DFT results

formula; space group; system; method; remark; sum of B atomic spin populations [electrons]; sum of N atomic spin populations [electrons]; sum of S atomic spin populations [electrons]
BN; F-43m; S on N's site next to a vacancy of N, charge +1, spin 1/2, about Cs symmetry; HSE06; a lower, rearranged state exists; 0.82; 0.17; 0.02